DFT results

intermetallic TaNb4W3 in Pmna; r²SCAN; formation energy from the elements -0.03 eV per atom
intermetallic MgZrPd6 in P4/mmm; r²SCAN; formation energy from the elements -0.69 eV per atom
strontium rhodium antimonide (Sr5Rh2Sb) in I4/mcm; r²SCAN; formation energy from the elements -0.55 eV per atom
strontium copper nitride (Sr2CuN2) in I4/mmm; r²SCAN; formation energy from the elements -0.57 eV per atom